Calculated properties

crystal; space group; system; method; remark; result
BaCrMoO6; Cm; -; DFT (PBEsol); -; net moment 0.22 μB per atom
CoCu4In; F-43m, No. 216; (001) biaxial strain, ε_∥ = +1.6%, ε_⊥ = 0; r2SCAN meta-GGA; doubtful: the cells may be in different spin or electronic states, so their differences needn't come from the stated change; "mean distance to the nearest neighbour 2.551 Å; shortest distance from In to its first shell of neighbours 2.840 Å; longest distance from In to its first shell of neighbours 2.979 Å"
LiLuS2; R-3m, No. 166; -4.5% equibiaxial strain in (0001); HSE06+BSE; doubtful; "binding energy of the lowest direct exciton 0.423 eV; energy of the lowest bright exciton 3.304 eV; refractive index at 589 nm with excitons 2.741"
MgZnCo4S8; F-43m, No. 216; -3% equibiaxial strain in (111); DFT (PBEsol); -; volume 15.2 Å³ per atom
NpNi2; R-3m, No. 166; uniaxially strained by +0.5% along [0001]; PBEsol+SOC; -; "density of states within about 0.4 eV of the Fermi level 1.915 states/eV per atom; largest spin moment on one atom 2.838 μB; largest orbital moment on one atom, in size 2.002 μB"
HfSnS2Se2; Cm, No. 8; -; rVV10; -; volume 25.3 Å³ per atom
In2Al3AsSb4; R3m, No. 160; -; DFT (PBEsol); -; energy of formation -0.13 eV per atom
TiBi2AlO6; R3, No. 146; -; PBEsol+DMFT; -; "largest lasting moment of a d shell in the paramagnet 0.816 μB; largest instantaneous moment of a d shell 1.347 μB"
La2TiGeO7; Cmc21, No. 36; [001]–[100] shear strain: +3%; DFT (PBEsol); doubtful; mean electron mass 2.47 electron masses
Rb4Al5In; Imm2; +1% biaxial strain in the (001) plane; MACE-MPA-0 (machine-learned potential); -; volume 33.8 Å³ per atom
Pd3Cu2In2; R-3m, No. 166; -; DFT (PBEsol); -; density of states within about 0.2 eV of the Fermi level 0.358 states/eV per atom
Sr3Ta2TiO9; P-3m1; -; DFT (PBEsol); -; "elastic constant C33 287.6 GPa; elastic constant C44 119.2 GPa; Poisson's ratio (Hill average) 0.280; longitudinal speed of sound in a polycrystal 6.642 km/s; transverse speed of sound in a polycrystal 3.670 km/s; elastic Debye temperature 523.1 K"